Calculated properties

| Compound | Space group | Case | Theory | Remark | Result |
|---|---|---|---|---|---|
| InGaZnO4 in a low-density amorphous state at 5.24 g/cm³ | - | O atom (bonded to 1 In, 1 Ga and 1 Zn; 3.12 Å from the defect) at interstitial H (charge -1; as H on metal; nearest metals Ga at 1.6 Å, Ga at 2.5 Å, In at 2.7 Å, Ga at 3.2 Å and Ga at 3.8 Å) | r2SCAN | such values missed their lab check; a learned potential made the glass; usually not the lowest form at this charge | ¹⁷O QCC (C_Q) 4.46 MHz; electric field gradient asymmetry parameter 0.17 |
| a-InGaZnO (In:Ga:Zn = 1:1:4) | - | In atom (bonded to 6 O; 3.77 Å from the defect) at interstitial H (charge -1; as H on metal; nearest metals Zn at 1.6 Å, Zn at 1.7 Å, Zn at 2.9 Å, Ga at 3.2 Å and In at 3.5 Å) | r2SCAN | not checked against measurements; a learned potential made the glass; usually not the lowest form at this charge; includes a lasting rearrangement of the glass; without the cell's charged background, about 0.2 eV higher per unit of positive charge; with the core hole its sign may differ | In 1s binding energy shift in the initial-state approximation, relative to the In mean in the pristine film 0.04 eV; In 1s binding energy shift in the initial-state approximation, relative to the same atom without the defect -0.05 eV |
| 2×1-reconstructed Si(001) with all other surface sites terminated by H | - | reaction GeH3C4H9(g) → GeH2C4H9* + H* (dissociative adsorption) at the two atoms of one dimer (bare Si and bare Si), simulation box cross-sectional area: 2.36 nm2 | HSE06-D3(BJ)//r2SCAN+rVV10 | its k-points omit Γ, so the gap may be too wide | computed E_gap (thin slab, incl. surface states, before reaction) 1.56 eV; ε_HOMO of the starting slab relative to the vacuum level -5.34 eV; slab ε_LUMO referenced to the vacuum level (before reaction) -3.78 eV; computed electronic gap of the thin slab model with its surface states in the TS structure 1.94 eV; computed final-state thin-slab band gap (products adsorbed, surface states included) 2.41 eV |
| 5L WS2 (AbA BcB AbA CaC AbA) | - | atomic planes listed from the bottom, A/B/C for anions and a/b/c for cations | r2SCAN+rVV10 | - | lattice constant (fixed at the monolayer value) 3.173 Å; potential step (top vacuum minus bottom vacuum) 2.2 mV; vertical electric polarisation P_2D (upwards taken as positive) 0.019 pC/m |
| tetragonal O3PbTi | P4mm | point defect P_O, substitution at the 1b Wyckoff site, 1-fold coordinated by titanium, mean distance 1.76 Å, chemical potentials set to those of the pure elements | rev-vdW-DF2 with HSE06 band edges | an unsure finite-size correction; a lower state may be missing; not checked against measurements | formation energy (EF = Eg/2) 5.89 eV; defect charge state q (EF at midgap) 7 e |
| the reaction SiCl2I2* → SiClI2* + Cl* on Si-terminated NiSi2(111) | - | - | rev-vdW-DF2 | this method missed its lab check; a lower path, on which other bonds change too, may exist | reaction barrier measured from the adsorbed reactant 0.79 eV; apparent activation barrier, referenced to the gas-phase reactant 0.19 eV |
| polar o-Hf0.5Zr0.5O2 with 6.25% of the cations replaced by Sc and 1.56% of the O sites left vacant as compensation | - | (001)-oriented film at +3% epitaxial strain, biaxial, one Hf15Zr15Sc2O63 special quasirandom structure, uniform switching in which polar layers become spacers and vice versa | r2SCAN+rVV10 | not checked against measurements; the path passes a structure below both polar states; probably an upper bound | energy barrier to polarisation reversal, ΔEb 7.4 meV per formula unit |
| the reaction Ru(chd)(CO)* → Ru(chd)* + CO* on Ru/Si-terminated CsCl-type RuSi(110) | - | chd: 1,3-cyclohexadiene | harmonic transition-state theory on rev-vdW-DF2 | this method missed its lab check on barriers | log10 of the forward rate coefficient in s⁻¹ at 200 °C 6.1; log10 of the forward rate coefficient in s⁻¹ at 300 °C 7.3; log10 of the forward rate coefficient in s⁻¹ at 400 °C 8.1; log10 of the reverse rate coefficient in s⁻¹ per surface site at 300 °C, for unit coverages of the reacting species 8.1 |